Computed values

[DFT-PBE] rhombohedral AlBiO3 (11-20) surface, 8.1 Å thick: avg. NN distance r_NN = 1.928 angstrom, geometric slab thickness excluding atomic radii = 7.925 angstrom, min. internuclear distance = 1.798 angstrom